At the transition-state theory on r2SCAN+rVV10 (no better than guessing on published processes) level, the initial uptake of tetraisopropoxohafnium after the inhibitor acetylacetone (enol) (100 Pa; a full layer wherever it stays) on clean W(110) vs. a-Si3N4 bearing 4.3 NH2/nm² and 4.3 NH/nm² (precursor at 10 Pa) (remark: this method missed its lab check on sticking probabilities; first steps on ideal surfaces, not a film's selectivity; one patch of a glass that a learned potential made; the slab has a lower form; this approach missed its lab check on selectivity; uptake on W(110) may be too high) shows an orders of magnitude by which uptake on W(110) is faster than on Si3N4 at 150 °C of -24.1, an orders of magnitude by which uptake on W(110) is faster than on Si3N4 at 250 °C of -21.4 and an orders of magnitude by which uptake on W(110) is faster than on Si3N4 at 350 °C of -19.1.